Relaxed structures from a DFT study of N on Si's site at the perfect screw dislocation in SiC (F-43m)

They can include metastable forms and reference structures, such as a clean host or a free molecule. Learned potentials proposed many of the starting structures, and made any amorphous part.

The defect in the dipole's cell (C288NSi287, charge -2, net moment 1 μB), relaxed in r2SCAN:
576
Lattice="16.3671 -15.1168 1.5399 15.8743 15.1168 -1.5401 0 0 12.3218" pbc="T T T"
Si 23.155 7.87 -0.756
C 10.639 7.188 -0.569
C 21.362 7.279 -0.603
C 19.586 4.762 -0.454
Si 10.643 5.307 -0.519
Si 12.42 7.833 -0.465
Si 19.55 10.426 -0.467
C 14.238 4.708 -0.385
Si 16.016 5.357 -0.384
C 16.001 7.245 -0.416
Si 17.782 7.89 -0.449
C 12.415 9.716 -0.434
C 17.769 9.781 -0.404
Si 14.187 10.368 -0.366
Si 14.27 2.822 -0.275
C 14.166 12.253 -0.252
Si 15.926 12.911 -0.222
C 10.928 -0.39 0.049
Si 31.314 0.305 0.02
C 15.868 14.797 -0.027
Si 25.9 0.288 0.079
Si 4.416 0.368 0.068
C 21.612 -0.359 0.165
C 19.775 -2.832 0.323
Si 10.881 -2.279 0.296
C 4.369 2.247 0.298
Si 27.664 2.792 0.335
Si 21.564 -2.221 0.423
C 25.891 2.163 0.448
C 9.13 -2.986 0.522
Si 6.144 2.865 0.504
Si 9.096 -4.816 0.598
C 6.141 4.749 0.584
C 23.398 -5.356 0.674
N 23.041 -0.124 0.72
Si 24.059 5.328 0.67
C 24.064 7.231 0.73
C 7.285 -5.357 0.836
Si 7.937 5.336 0.817
C 7.942 7.22 0.774
Si 25.186 -4.744 0.914
Si 22.312 2.841 0.87
C 22.259 4.757 0.896
Si 9.738 7.823 0.931
C 25.173 -2.854 0.991
Si 20.466 7.905 0.972
C 20.459 9.801 1.027
Si 5.42 -2.136 1.142
C 8.273 -0.46 1.122
C 9.807 2.143 1.076
C 11.553 4.681 1.066
Si 13.334 5.327 1.131
Si 18.693 5.379 1.093
C 13.322 7.212 1.093
C 18.68 7.271 1.073
Si 15.1 7.861 1.126
Si 11.515 10.342 1.095
C 3.647 -2.797 1.198
Si 26.945 -2.243 1.228
C 20.504 2.226 1.185
Si 11.58 2.795 1.177
C 16.911 4.737 1.164
C 15.088 9.747 1.165
Si 16.862 10.398 1.164
C 15.169 2.194 1.302
Si 16.94 2.848 1.271
C 16.834 12.285 1.281
C 26.891 -0.364 1.531
C 18.768 -0.308 1.545
Si 1.741 0.338 1.549
Si 9.951 0.266 1.463
Si 15.239 0.308 1.509
Si 20.502 0.348 1.489
C 5.315 -0.256 1.575
C 13.481 -0.349 1.556
Si 28.654 0.284 1.576
C 15.397 -12.924 1.749
Si 13.525 -2.235 1.747
Si 17.163 -12.27 1.772
C 17.086 -2.838 1.772
Si 18.858 -2.189 1.791
C 28.598 2.17 1.816
Si 3.468 2.872 1.84
C 17.148 -10.384 1.878
Si 13.567 -9.793 1.916
Si 18.923 -9.739 1.941
Si 15.343 -7.258 1.919
C 15.336 -5.371 1.883
Si 17.112 -4.723 1.883
C 11.758 -2.886 1.851
C 11.792 -10.43 1.981
C 13.567 -7.902 1.954
C 18.92 -7.855 1.968
C 20.7 -5.337 2.022
Si 11.765 -4.772 1.956
Si 8.181 -2.249 2.009
Si 9.981 -7.288 2.115
Si 20.704 -7.217 2.066
C 9.986 -5.404 2.119
C 22.5 -2.847 2.079
Si 6.996 0.442 2.106
C 7.052 2.305 2.098
Si 24.972 2.798 2.083
Si 22.497 -4.722 2.162
C 24.972 4.696 2.156
Si 23.155 7.874 2.32
Si 6.377 -4.696 2.438
C 23.177 2.256 2.426
C 8.859 4.691 2.431
C 26.109 -5.423 2.472
C 6.385 -2.791 2.536
Si 23.062 0.405 2.465
Si 8.86 2.802 2.495
Si 21.372 5.379 2.459
C 10.639 7.194 2.515
C 21.362 7.275 2.476
Si 24.302 -2.276 2.563
C 19.584 4.755 2.622
Si 10.647 5.311 2.563
Si 12.42 7.835 2.617
Si 17.779 7.888 2.631
C 12.414 9.718 2.648
Si 19.547 10.42 2.613
C 27.876 -2.893 2.747
Si 19.609 2.866 2.72
C 14.233 4.703 2.697
Si 16.012 5.353 2.697
C 15.998 7.242 2.666
C 17.766 9.777 2.677
Si 14.186 10.369 2.717
Si 2.723 -2.175 2.805
C 12.485 2.16 2.782
C 17.832 2.222 2.83
Si 14.262 2.814 2.807
C 14.165 12.254 2.832
Si 29.634 -2.235 2.85
Si 15.926 12.913 2.862
Si 12.542 0.279 3.046
Si 17.877 0.336 3.044
C 10.736 -0.375 3.135
C 2.626 -0.291 3.055
C 16.128 -0.324 3.077
C 21.426 -0.271 3.059
C 29.6 -0.35 3.054
Si 31.342 0.308 3.09
Si 4.361 0.359 3.14
C 15.87 14.799 3.062
Si 26.066 0.263 3.162
C 18.069 -12.892 3.289
Si 14.491 -12.3 3.325
C 14.42 -2.866 3.304
Si 16.185 -2.209 3.274
C 14.474 -10.41 3.432
Si 16.248 -9.763 3.428
Si 14.438 -4.752 3.414
C 19.767 -2.811 3.398
Si 10.837 -2.251 3.376
C 24.379 -0.477 3.425
C 4.368 2.248 3.379
Si 27.685 2.794 3.417
C 19.824 -10.362 3.488
C 16.242 -7.876 3.461
Si 12.665 -7.286 3.511
Si 18.021 -7.23 3.491
C 12.665 -5.399 3.482
C 18.013 -5.344 3.451
Si 19.796 -4.7 3.515
Si 21.546 -2.156 3.465
C 25.915 2.146 3.52
Si 10.883 -9.81 3.563
Si 21.604 -9.732 3.629
C 10.886 -7.923 3.613
C 21.605 -7.855 3.64
C 9.047 -2.817 3.598
Si 6.134 2.92 3.595
Si 9.064 -4.744 3.675
C 6.137 4.778 3.672
Si 23.401 -7.259 3.802
C 23.407 -5.384 3.758
Si 24.057 5.336 3.756
C 24.06 7.232 3.807
C 7.279 -5.344 3.916
Si 7.941 5.34 3.901
C 7.944 7.22 3.859
Si 25.217 -4.827 3.988
Si 22.269 2.859 4.02
C 22.263 4.751 3.967
Si 9.739 7.82 4.025
Si 20.462 7.902 4.049
C 25.246 -3 4.059
C 20.452 9.793 4.107
Si 5.42 -2.158 4.221
C 9.788 2.116 4.18
C 11.547 4.673 4.15
C 16.91 4.735 4.244
Si 13.331 5.322 4.214
Si 18.69 5.376 4.172
C 13.319 7.21 4.175
C 18.678 7.267 4.152
Si 15.099 7.86 4.208
C 15.087 9.748 4.248
Si 11.514 10.337 4.186
Si 16.862 10.399 4.246
C 3.645 -2.808 4.278
Si 26.992 -2.284 4.302
C 20.489 2.241 4.269
Si 11.571 2.78 4.268
C 15.169 2.192 4.382
Si 16.939 2.846 4.353
C 16.833 12.288 4.364
Si 20.524 0.355 4.532
C 13.476 -0.354 4.608
C 27.032 -0.399 4.572
C 5.255 -0.29 4.635
C 18.761 -0.29 4.614
Si 1.745 0.34 4.642
Si 15.229 0.305 4.575
Si 28.728 0.275 4.645
Si 6.978 0.416 4.624
Si 9.908 0.242 4.723
C 15.407 -12.922 4.827
Si 13.518 -2.24 4.817
Si 17.17 -12.269 4.851
C 11.752 -2.893 4.909
C 17.083 -2.835 4.853
Si 18.852 -2.173 4.87
C 28.614 2.162 4.892
Si 3.469 2.874 4.924
C 17.151 -10.382 4.958
Si 13.569 -9.791 4.998
Si 18.926 -9.738 5.021
C 13.565 -7.902 5.037
C 18.921 -7.855 5.048
Si 15.342 -7.257 5.001
C 15.334 -5.37 4.966
Si 11.761 -4.778 5.025
Si 17.111 -4.721 4.965
C 11.793 -10.431 5.064
Si 20.704 -7.221 5.144
C 20.697 -5.338 5.097
C 22.483 -2.84 5.111
C 24.354 -0.469 5.136
Si 9.978 -7.29 5.179
C 9.981 -5.406 5.168
Si 22.489 -4.721 5.223
C 7.042 2.238 5.157
Si 24.951 2.796 5.166
C 24.966 4.698 5.234
Si 8.176 -2.3 5.266
Si 23.153 7.871 5.402
Si 6.366 -4.71 5.526
Si 24.29 -2.306 5.47
C 23.147 2.266 5.532
C 8.85 4.686 5.511
Si 21.365 5.391 5.541
C 21.36 7.277 5.549
C 26.109 -5.429 5.573
C 6.367 -2.819 5.638
C 8.267 -0.47 5.608
Si 8.841 2.796 5.575
Si 10.643 5.307 5.647
C 10.638 7.189 5.6
C 19.583 4.76 5.703
C 16.001 7.243 5.747
Si 12.419 7.833 5.701
Si 17.781 7.89 5.711
C 12.412 9.716 5.735
Si 19.548 10.428 5.692
C 27.875 -2.902 5.844
Si 19.604 2.872 5.81
C 14.239 4.707 5.779
Si 16.016 5.355 5.779
C 17.768 9.781 5.757
Si 14.183 10.368 5.801
Si 2.725 -2.168 5.887
Si 29.63 -2.238 5.94
C 12.506 2.163 5.866
C 17.832 2.225 5.915
Si 14.273 2.82 5.891
C 14.159 12.253 5.919
Si 15.92 12.911 5.946
C 2.651 -0.284 6.146
C 21.335 -0.321 6.092
Si 26.006 0.237 6.06
Si 12.629 0.279 6.13
Si 17.874 0.338 6.12
Si 23.038 0.452 6.077
C 15.858 14.796 6.149
C 10.931 -0.39 6.214
C 29.599 -0.354 6.154
C 16.116 -0.321 6.161
Si 31.336 0.306 6.183
Si 4.415 0.369 6.232
C 18.071 -12.89 6.372
Si 14.5 -12.298 6.405
C 14.412 -2.861 6.385
Si 16.181 -2.207 6.356
C 14.477 -10.41 6.511
Si 16.25 -9.763 6.507
C 16.243 -7.876 6.541
C 18.011 -5.347 6.53
Si 14.434 -4.748 6.495
C 19.761 -2.821 6.471
Si 10.882 -2.28 6.459
Si 21.534 -2.167 6.523
C 4.37 2.248 6.46
Si 27.673 2.777 6.487
C 19.825 -10.359 6.57
Si 10.879 -9.805 6.646
Si 12.661 -7.282 6.592
Si 18.021 -7.231 6.571
C 12.657 -5.392 6.564
Si 19.793 -4.703 6.593
C 25.894 2.12 6.57
Si 21.604 -9.722 6.719
C 10.878 -7.909 6.693
C 21.606 -7.845 6.723
C 9.13 -2.987 6.684
Si 6.144 2.867 6.666
C 6.141 4.752 6.745
C 23.399 -5.359 6.829
Si 9.095 -4.817 6.76
Si 24.063 5.349 6.844
Si 23.401 -7.243 6.881
C 7.941 7.226 6.935
C 24.065 7.241 6.891
C 7.284 -5.358 6.996
C 22.258 4.797 7.049
Si 7.937 5.34 6.978
Si 25.19 -4.754 7.056
C 25.179 -2.871 7.102
Si 22.27 2.93 7.118
Si 9.731 7.84 7.096
Si 20.464 7.913 7.128
C 9.808 2.144 7.239
C 11.554 4.683 7.23
C 18.681 7.273 7.232
C 20.459 9.806 7.183
Si 5.419 -2.135 7.303
C 8.274 -0.459 7.284
Si 11.581 2.796 7.341
C 16.914 4.737 7.327
Si 13.335 5.327 7.294
Si 18.694 5.382 7.257
C 13.322 7.213 7.257
Si 15.101 7.861 7.289
C 15.087 9.747 7.329
Si 11.502 10.355 7.262
Si 16.861 10.397 7.326
C 3.646 -2.796 7.359
Si 26.947 -2.247 7.374
C 20.501 2.251 7.35
Si 16.949 2.847 7.442
C 16.831 12.284 7.445
C 15.177 2.195 7.47
C 26.885 -0.375 7.622
Si 9.953 0.267 7.626
Si 20.496 0.357 7.612
C 5.315 -0.255 7.738
C 13.491 -0.348 7.727
C 18.758 -0.295 7.701
Si 1.734 0.338 7.718
Si 15.252 0.309 7.686
Si 28.641 0.277 7.71
C 15.406 -12.922 7.911
Si 17.168 -12.267 7.933
C 17.087 -2.835 7.931
Si 13.529 -2.234 7.913
C 17.151 -10.381 8.039
C 15.336 -5.37 8.044
Si 17.113 -4.72 8.044
C 11.761 -2.885 8.014
Si 18.858 -2.177 7.95
C 28.595 2.164 7.97
Si 3.467 2.874 8.003
C 11.788 -10.44 8.138
Si 13.567 -9.796 8.076
Si 18.925 -9.735 8.101
C 13.564 -7.905 8.114
C 18.922 -7.85 8.128
Si 15.342 -7.258 8.08
Si 11.766 -4.771 8.119
Si 20.706 -7.21 8.226
C 20.701 -5.328 8.176
C 22.491 -2.81 8.188
Si 8.183 -2.247 8.17
Si 9.983 -7.284 8.279
C 9.987 -5.401 8.28
Si 22.492 -4.694 8.302
Si 6.996 0.444 8.268
C 7.052 2.307 8.259
Si 24.973 2.808 8.257
C 24.983 4.709 8.31
Si 23.095 0.487 8.506
Si 23.158 7.886 8.485
C 26.092 -5.396 8.639
Si 6.377 -4.693 8.598
Si 24.291 -2.234 8.634
C 23.182 2.345 8.609
C 8.858 4.696 8.592
Si 21.367 5.417 8.631
C 21.36 7.301 8.631
C 6.386 -2.789 8.696
Si 8.86 2.805 8.656
Si 10.645 5.319 8.724
C 10.635 7.206 8.676
C 19.589 4.769 8.784
C 16.001 7.242 8.826
Si 12.418 7.841 8.778
Si 17.781 7.888 8.793
C 12.407 9.725 8.81
C 17.768 9.777 8.837
Si 19.548 10.42 8.773
C 27.847 -2.882 8.919
C 12.488 2.161 8.944
Si 19.627 2.879 8.902
C 14.235 4.704 8.858
Si 16.015 5.354 8.859
Si 14.181 10.372 8.878
Si 2.721 -2.175 8.967
Si 29.606 -2.233 9.019
C 17.853 2.229 9.002
Si 14.266 2.816 8.971
C 14.153 12.257 8.994
Si 15.917 12.912 9.023
C 24.387 -0.519 9.113
C 2.622 -0.292 9.22
C 29.537 -0.35 9.232
C 21.46 -0.239 9.161
Si 12.547 0.281 9.212
Si 17.943 0.344 9.236
C 15.851 14.797 9.224
C 10.74 -0.372 9.297
C 16.172 -0.316 9.262
Si 25.975 0.251 9.297
Si 31.303 0.305 9.262
Si 4.358 0.359 9.303
Si 16.204 -2.203 9.443
C 18.067 -12.892 9.453
Si 14.486 -12.302 9.484
C 14.433 -2.86 9.468
C 19.785 -2.797 9.549
Si 10.84 -2.248 9.538
C 4.367 2.249 9.54
C 14.474 -10.411 9.591
C 19.824 -10.36 9.649
Si 16.248 -9.762 9.588
C 16.244 -7.873 9.621
C 12.671 -5.395 9.644
C 18.019 -5.337 9.61
Si 14.445 -4.747 9.577
Si 21.57 -2.118 9.599
Si 27.667 2.787 9.576
Si 10.889 -9.805 9.726
Si 12.669 -7.282 9.673
Si 18.024 -7.226 9.651
Si 19.803 -4.686 9.671
C 25.909 2.142 9.674
Si 21.605 -9.727 9.79
C 10.892 -7.917 9.774
C 21.605 -7.849 9.799
Si 9.067 -4.738 9.837
C 9.049 -2.813 9.759
Si 6.133 2.922 9.756
C 6.136 4.78 9.832
C 23.398 -5.363 9.909
Si 24.066 5.351 9.926
Si 23.398 -7.242 9.958
C 7.941 7.23 10.016
C 24.069 7.248 9.967
C 7.282 -5.335 10.077
C 22.261 4.813 10.115
Si 7.94 5.347 10.059
Si 25.193 -4.773 10.157
C 25.195 -2.925 10.223
Si 22.312 2.922 10.215
Si 9.732 7.839 10.184
Si 20.464 7.906 10.216
C 9.787 2.117 10.339
C 11.547 4.674 10.308
Si 18.695 5.38 10.338
C 13.32 7.212 10.333
C 18.68 7.27 10.315
C 20.453 9.796 10.27
Si 11.506 10.35 10.347
C 3.647 -2.808 10.437
Si 5.421 -2.157 10.381
C 20.531 2.282 10.438
Si 11.57 2.782 10.426
C 16.913 4.738 10.406
Si 13.331 5.324 10.372
Si 15.1 7.861 10.367
C 15.088 9.748 10.405
Si 16.864 10.399 10.405
Si 26.937 -2.257 10.48
C 15.174 2.196 10.543
Si 16.947 2.849 10.517
C 16.835 12.287 10.52
Si 15.245 0.309 10.742
C 26.874 -0.386 10.801
C 5.256 -0.29 10.794
C 13.487 -0.35 10.77
C 18.909 -0.273 10.831
Si 1.734 0.338 10.803
Si 28.626 0.272 10.833
Si 6.978 0.417 10.784
Si 20.754 0.421 10.75
Si 9.906 0.243 10.882
C 15.393 -12.924 10.991
Si 17.161 -12.272 11.013
C 17.111 -2.821 11.017
Si 13.526 -2.235 10.979
Si 18.898 -2.163 11.039
C 17.148 -10.384 11.119
C 15.343 -5.364 11.127
Si 17.123 -4.712 11.126
C 11.758 -2.889 11.07
C 28.589 2.162 11.061
Si 3.465 2.873 11.085
C 11.796 -10.431 11.222
Si 13.568 -9.792 11.158
Si 18.924 -9.738 11.181
C 13.569 -7.899 11.197
C 18.921 -7.854 11.208
Si 15.346 -7.254 11.162
Si 11.767 -4.772 11.186
Si 9.985 -7.281 11.342
Si 20.705 -7.217 11.304
C 9.987 -5.398 11.328
C 20.699 -5.335 11.256
C 22.469 -2.826 11.274
C 7.041 2.238 11.317
Si 24.915 2.787 11.335
Si 22.489 -4.706 11.38
Si 8.176 -2.299 11.427
C 24.994 4.715 11.39
C 23.184 2.369 11.65
C 26.095 -5.401 11.736
Si 6.368 -4.707 11.689
Si 24.233 -2.213 11.651
Si 8.84 2.796 11.734
C 8.849 4.687 11.669
Si 21.376 5.389 11.71
C 6.367 -2.818 11.799
C 8.266 -0.469 11.768
C 27.857 -2.888 12.007
Si 2.727 -2.17 12.045
C 12.503 2.164 12.023
Si 19.619 2.871 11.969
Si 29.615 -2.235 12.101
C 17.84 2.227 12.074
C 24.178 -0.446 12.274
C 29.562 -0.352 12.318
C 2.653 -0.286 12.302
C 16.141 -0.316 12.32
Si 12.626 0.28 12.285
Si 17.915 0.341 12.281
C 18.065 -12.893 12.533
C 14.421 -2.856 12.545
Si 16.194 -2.202 12.514
Si 14.481 -12.304 12.568
C 14.473 -10.413 12.673
C 19.823 -10.36 12.731
Si 16.246 -9.766 12.668
C 16.243 -7.878 12.702
Si 18.021 -7.233 12.732
C 12.664 -5.386 12.724
C 18.014 -5.349 12.693
Si 14.44 -4.744 12.656
Si 10.884 -9.795 12.804
Si 12.667 -7.275 12.753
Si 19.796 -4.711 12.756
Si 21.603 -9.723 12.88
C 10.889 -7.897 12.854
C 21.605 -7.845 12.884
Si 23.401 -7.24 13.042
